First-principles data

According to transition-state theory on rev-vdW-DF2 with r2SCAN+rVV10's prefactor, a lone Zr ad-atom directly on TiN(100), with no layer in between (remark: the same calculation in r2SCAN+rVV10 missed its lab check on barriers; the program warned about an electronic state) has a k_hop per path along the easiest direction (T = 25 °C) of 1.4e+09 s⁻¹, a k_hop per path along the easiest direction (T = 100 °C) of 5.7e+09 s⁻¹, a k_hop per path along the easiest direction (T = 250 °C) of 2.8e+10 s⁻¹ and a k_hop per path along the easiest direction (T = 400 °C) of 6.8e+10 s⁻¹. At the LAK on r2SCAN geometries level, an O atom (bonded to 3 In and 1 Zn; 3.12 Å from the defect) at an O vacancy (charge 0; the missing O was bonded to 4 In; nearest metals In at 1.6 Å, In at 2.0 Å, In at 2.2 Å, In at 2.6 Å and Ga at 3.7 Å) in amorphous In-Ga-Zn oxide (In:Ga:Zn = 4:1:1) (remark: such values missed their lab check; a learned potential made the glass; it may ionize in a larger cell) shows a ¹⁷O quadrupole coupling constant (C_Q) of 2.19 MHz. At the ωB97M-V/SMD//B3LYP-D4 level, the aqueous cleavage of the Ga-O bond of Ga(OH)2(H2O)-OIn(OH)2(H2O) (a cluster model of an oxide of In, Ga, Zn or Sn, such as IGZO or ITO) by HF with H3O⁺ (3 additional explicit water molecules, 1 M preassociated etchant, incoming ligand binds to the metal first) (remark: this method missed its lab check; in ωB97M-V/SMD it lies below a neighboring minimum, so is no barrier from that side; includes the metal's uptake of water; the metal may hold too few waters; forms with a further bridge, which can be much lower, were left out) shows a G_rel of the 3rd TS (Ga–O bond scission with H transfer, T = 25 °C, zero at isolated reactants) of -71.2 kJ/mol. At the ωB97M-V//r2SCAN+rVV10 level, SiH2(NHtBu)2 adsorbed on α-cristobalite SiO2(101) with 4.9 Si-CH3 per nm² (coverage 0.61 per nm², intact) (remark: not checked against measurements) shows an E_slab+ads − E_slab − E_ads,free of -0.61 eV. According to r2SCAN+rVV10, wurtzite AlN with Nd on 33.3% of the cation sites (stress-free, one quasi-random Al32Nd16N48 cell, single domain) has a clamped-ion piezoelectric coefficient e33 of -0.68 C m⁻², an internal-strain part of the piezoelectric stress constant e33 of 2.15 C m⁻² and a clamped-ion elastic stiffness C33 of 350 GPa. At the DFT-r2SCAN level, nitrogen trapped by the silicon vacancy in Ni3Si in Pm-3m, No. 221 (N coordinated by 1 Si and 4 Ni) (remark: not checked against measurements) shows a ZPE-uncorrected E_bind(N_i–vacancy) with attraction taken as positive of 1.14 eV and an Eb of interstitial N to the vacancy (with ZPE, Eb > 0 for attraction) of 1.16 eV. At the r2SCAN+rVV10//rev-vdW-DF2 level, *CH3CNCH + *O → *CH2CNCH + *OH on Ir(111) (remark: not checked against measurements) shows a ΔrE for separately adsorbed species of 0.18 eV. At the DFT-r2SCAN level, Ga on Al's site in theta-Al2O3 in C2/m (in its lowest form at each charge) (remark: not checked against measurements) shows a defect relaxation volume for q = 0 of 2.3 Å^3, a dE_f/dε for biaxial strain in the (001) plane, tension positive, q = 0 of -40 meV/% and a formation energy change per unit tensile strain under [100] uniaxial stress, defect charge 0 of -11 meV/%.